DFT results

alpha-quartz SiO2 (space group P3221), C on O's site, charge -1, spin 1/2, about C1 symmetry, nucleus: O with 2 Si at 1.61 to 1.66 Å, 2.77 Å from the atom with the most spin
functional: r2SCAN on HSE06 geometries
remark: in a test radical the isotropic part was over 25% off the all-electron value
¹⁷O isotropic hyperfine coupling constant: -3.39 MHz
anisotropic ¹⁷O hyperfine coupling constant b (A∥ = a + 2b): -3.17 MHz